Computed values

Ge in place of one Rh atom 4.0 Å below the Rh(110) surface / RPBE on rescaled rev-vdW-DF2 geometries (remark: the same calculation in rev-vdW-DF2 missed its lab check on pure metals) / ΔE_sub (Ge from Ge(s), Rh to Rh(s)): -0.78 eV / segregation energy ΔE_seg referenced to a like site 5.2 Å beneath the surface (negative values favour this site): -0.03 eV
one Ga-for-Si substitution 2.5 Å deep in tetragonal WSi₂(112) with Si termination / BEEF-vdW on rescaled rev-vdW-DF2 geometries (remark: the same calculation in rev-vdW-DF2 missed its lab check on pure metals) / substitution energy of Ga for Si (Ga referenced to gas-phase GaH₃ minus 3/2 H₂, Si to solid Si): -0.54 eV / segregation energy ΔE_seg referenced to a like site 4.4 Å beneath the surface (negative values favour this site): 0.08 eV
Ni_Ta defect 4.0 Å beneath the Al-terminated (110) surface of Al₃Ta / rev-vdW-DF2 (remark: this method missed its lab check on pure metals) / substitutional incorporation energy of Ni from its ferromagnetic elemental solid, with the displaced Ta placed in solid Ta: 0.81 eV
single Ag_Si defect 3.2 Å beneath the Si-terminated Mo₃Si(110) surface / BEEF-vdW on rescaled rev-vdW-DF2 geometries (remark: the same calculation in rev-vdW-DF2 missed its lab check on pure metals) / ΔE_sub (Ag from Ag(s), Si to Si(s)): 2.78 eV
substitutional Cl at the Rh site 4.3 Å below the Al/Rh-terminated RhAl(110) surface / BEEF-vdW on rescaled rev-vdW-DF2 geometries (remark: the same calculation in rev-vdW-DF2 missed its lab check on pure metals) / substitutional formation energy E_f (μ_Cl from gaseous HCl minus 1/2 H₂, μ_Rh from bulk solid Rh): 5.59 eV
W_Nb in Nb(110) (site depth 2.2 Å) / RPBE on rescaled rev-vdW-DF2 geometries (remark: the same calculation in rev-vdW-DF2 missed its lab check on pure metals) / ΔE_sub (W from W(s), Nb to Nb(s)): -0.07 eV / segregation energy ΔE_seg referenced to a like site 4.6 Å beneath the surface (negative values favour this site): 0.03 eV
Pt_Rh substitutional defect 3.3 Å beneath the Si-terminated MnP-type RhSi(011) surface, lattice parameters b < a < c / rev-vdW-DF2 (remark: this method missed its lab check on pure metals) / ΔE_sub (Pt from Pt(s), Rh to Rh(s)): 0.12 eV
W in place of one Sc atom 0.2 Å below the Al/Sc-terminated Al3Sc(111) surface / r2SCAN+rVV10 on rescaled rev-vdW-DF2 geometries (remark: the same calculation in rev-vdW-DF2 missed its lab check on pure metals) / ΔE_sub (W from W(s), Sc to Sc(s)): 1.24 eV / segregation energy ΔE_seg referenced to a like site 4.9 Å beneath the surface (negative values favour this site): -0.83 eV
Hf in place of one Cu atom in the top plane of the Cu(100) surface / r2SCAN+rVV10 on rescaled rev-vdW-DF2 geometries (remark: the same calculation in rev-vdW-DF2 missed its lab check on pure metals) / ΔE_sub (Hf from Hf(s), Cu to Cu(s)): 0.42 eV / segregation energy ΔE_seg referenced to a like site 5.4 Å beneath the surface (negative values favour this site): 0.13 eV
substitutional H at the Si site 4.4 Å below the Co/Si-terminated CoSi(100) surface, H sits at the side of the vacancy, whose formation is included / r2SCAN+rVV10 on rescaled rev-vdW-DF2 geometries (remark: the same calculation in rev-vdW-DF2 missed its lab check on pure metals; the slab may have a lower magnetic state; the clean slab may be magnetic) / substitution energy (H taken from gaseous ½ H2, Si returned to solid Si): 2.15 eV
titanium incorporated substitutionally at one lattice site 4.0 Å into ferromagnetic nickel from its (111) surface / r2SCAN+rVV10 on rescaled rev-vdW-DF2 geometries (remark: the same calculation in rev-vdW-DF2 missed its lab check on pure metals) / formation energy of substitutional Ti on the Ni site, referenced to solid Ti and ferromagnetic solid Ni: -1.21 eV
tungsten replacing one titanium atom 4.6 Å below the C54 TiSi₂(131) surface terminated by silicon and titanium, indices refer to a cell with a < b < c / rev-vdW-DF2 (remark: this method missed its lab check on pure metals) / ΔE_sub (W from W(s), Ti to Ti(s)): 0.63 eV
N in place of one Ru atom 4.2 Å below the Al/Ru-terminated RuAl(110) surface, N relaxes off the site / r2SCAN+rVV10 on rescaled rev-vdW-DF2 geometries (remark: the same calculation in rev-vdW-DF2 missed its lab check on pure metals; the slab may have a lower magnetic state) / substitution energy of N for Ru (N referenced to gas-phase NH₃ minus 3/2 H₂, Ru to solid Ru): 2.95 eV
one boron atom incorporated on the scandium sublattice in the outermost plane of the scandium-terminated (010) face of ScSi, axes c < a < b, B relaxes off the site / r2SCAN+rVV10 on rescaled rev-vdW-DF2 geometries (remark: the same calculation in rev-vdW-DF2 missed its lab check on pure metals) / substitution energy of B for Sc (B referenced to gas-phase BH₃ minus 3/2 H₂, Sc to solid Sc): 2.59 eV
one rhodium atom incorporated on the aluminum sublattice of NiAl at 4.2 Å below the Al/Ni-terminated (110) face / RPBE on rescaled rev-vdW-DF2 geometries (remark: the same calculation in rev-vdW-DF2 missed its lab check on pure metals) / ΔE_sub (Rh from Rh(s), Al to Al(s)): 1.05 eV
Ni_Pt in Pt(111) (site depth 2.3 Å) / rev-vdW-DF2 (remark: this method missed its lab check on pure metals; magnetic, but relaxed without spin) / substitutional incorporation energy of Ni from its ferromagnetic elemental solid, with the displaced Pt placed in solid Pt: -0.22 eV
Si_Ti substitutional defect in amorphous Ti₃₅Al₁₅N₅₀, mean of the per-site values / RPBE on r2SCAN geometries (remark: not checked against measurements; a learned potential made the glass) / E_sub with μ_Si and μ_Ti set to the bulk elements: 2.28 eV
W_Nb defect 0.7 Å beneath the Si-terminated (101̄2) surface of NbSi₂ / rev-vdW-DF2 (remark: this method missed its lab check on pure metals) / ΔE_sub (W from W(s), Nb to Nb(s)): 0.60 eV / segregation energy ΔE_seg referenced to a like site 4.1 Å beneath the surface (negative values favour this site): -0.15 eV
substitutional Sn at the Al site 2.7 Å below the Al-terminated γ-TiAl(110) surface, orientation given in four-atom-cell notation / rev-vdW-DF2 (remark: this method missed its lab check on pure metals) / formation energy of substitutional Sn on the Al site (relative to bulk solid α-Sn and Al): 0.26 eV / segregation energy ΔE_seg referenced to a like site 5.5 Å beneath the surface (negative values favour this site): 0.01 eV
substitutional hafnium impurity on a host site 2.3 Å below the stepped (321) face of molybdenum / RPBE on rescaled rev-vdW-DF2 geometries (remark: the same calculation in rev-vdW-DF2 missed its lab check on pure metals) / ΔE_sub (Hf from Hf(s), Mo to Mo(s)): -0.35 eV / segregation energy ΔE_seg referenced to a like site 4.0 Å beneath the surface (negative values favour this site): 0.02 eV
one nitrogen atom incorporated on the nickel sublattice of NiSi at 1.7 Å below the Ni/Si-terminated (111) face, indexed with b < a < c, N off-site after relaxation / RPBE on rescaled rev-vdW-DF2 geometries (remark: the same calculation in rev-vdW-DF2 missed its lab check on pure metals) / formation energy of substitutional N on the Ni site relative to NH₃(g) − 3/2 H₂(g) and ferromagnetic Ni(s): 1.63 eV / segregation energy ΔE_seg referenced to a like site 4.0 Å beneath the surface (negative values favour this site): -1.21 eV
single Cl_Si defect 3.1 Å beneath the Si-terminated PtSi(011) surface, lattice parameters b < a < c / BEEF-vdW on rescaled rev-vdW-DF2 geometries (remark: the same calculation in rev-vdW-DF2 missed its lab check on pure metals) / substitutional formation energy E_f (μ_Cl from gaseous HCl minus 1/2 H₂, μ_Si from bulk solid Si): 3.12 eV / segregation energy ΔE_seg referenced to a like site 5.1 Å beneath the surface (negative values favour this site): 0.13 eV
Rh in place of one Si atom 6.1 Å below the Si-terminated CoSi2(111) surface / r2SCAN+rVV10 on rescaled rev-vdW-DF2 geometries (remark: the same calculation in rev-vdW-DF2 missed its lab check on pure metals; the thin clean slab is slightly more stable with its upper planes slid) / ΔE_sub (Rh from Rh(s), Si to Si(s)): 0.40 eV
single substitutional Br impurity in the surface plane of Pd(111), off-site relaxation of Br / RPBE on rescaled rev-vdW-DF2 geometries (remark: the same calculation in rev-vdW-DF2 missed its lab check on pure metals) / substitutional formation energy E_f (μ_Br from gaseous HBr minus 1/2 H₂, μ_Pd from bulk solid Pd): -0.11 eV / segregation energy ΔE_seg referenced to a like site 4.5 Å beneath the surface (negative values favour this site): -2.07 eV
one Cu-for-Si substitution 2.5 Å deep in tetragonal MoSi₂(112) with Si termination / rev-vdW-DF2 (remark: this method missed its lab check on pure metals) / ΔE_sub (Cu from Cu(s), Si to Si(s)): 1.36 eV / segregation energy ΔE_seg referenced to a like site 4.4 Å beneath the surface (negative values favour this site): -0.33 eV
Hf in place of one Ni atom 3.8 Å below the Si-terminated NiSi2(111) surface / RPBE on rescaled rev-vdW-DF2 geometries (remark: the same calculation in rev-vdW-DF2 missed its lab check on pure metals; a whole plane shifted sideways, so it may depend on the slab's size; metastable, as a structure with a displaced host atom lies lower) / formation energy of substitutional Hf on the Ni site, referenced to solid Hf and ferromagnetic solid Ni: 2.55 eV
C_Ni in δ-Ni₂Si(100) (Ni-terminated, 0.7 Å below the surface), indexed with b < a < c, C off-site after relaxation / rev-vdW-DF2 (remark: this method missed its lab check on pure metals; the clean slab may be magnetic) / substitutional defect formation energy E_f (μ_C from gas-phase CH₄ minus 2 H₂, μ_Ni from the ferromagnetic elemental solid): 3.65 eV
substitutional platinum impurity on a host site 2.3 Å below the stepped (101̄5) face of ruthenium / rev-vdW-DF2 (remark: this method missed its lab check on pure metals) / ΔE_sub (Pt from Pt(s), Ru to Ru(s)): 0.20 eV / segregation energy ΔE_seg referenced to a like site 3.9 Å beneath the surface (negative values favour this site): 0.22 eV
single F_Si defect 4.5 Å beneath the Si-terminated IrSi(011) surface, lattice parameters b < a < c / RPBE on rescaled rev-vdW-DF2 geometries (remark: the same calculation in rev-vdW-DF2 missed its lab check on pure metals) / substitutional formation energy E_f (μ_F from gaseous HF minus 1/2 H₂, μ_Si from bulk solid Si): 4.66 eV
O in place of one Co atom in the top plane of the ferromagnetic Co(0001) surface, off-site relaxation of O / rev-vdW-DF2 (remark: this method missed its lab check on pure metals; metastable, as the impurity lies lower away from the site) / substitution energy E_sub with μ_O = E(H₂O) − E(H₂) in the gas phase and μ_Co from FM bulk Co: 1.13 eV / segregation energy ΔE_seg referenced to a like site 4.0 Å beneath the surface (negative values favour this site): -1.91 eV
Ta_Ir in Ir(100) (site depth 1.8 Å) / RPBE on rescaled rev-vdW-DF2 geometries (remark: the same calculation in rev-vdW-DF2 missed its lab check on pure metals; the real surface reconstructs, unlike this one) / ΔE_sub (Ta from Ta(s), Ir to Ir(s)): -2.41 eV / segregation energy ΔE_seg referenced to a like site 3.8 Å beneath the surface (negative values favour this site): -0.52 eV
H_W in W(110) (site depth 4.4 Å), H sits at the side of the vacancy, whose formation is included / r2SCAN+rVV10 on rescaled rev-vdW-DF2 geometries (remark: the same calculation in rev-vdW-DF2 missed its lab check on pure metals) / substitution energy (H taken from gaseous ½ H2, W returned to solid W): 3.28 eV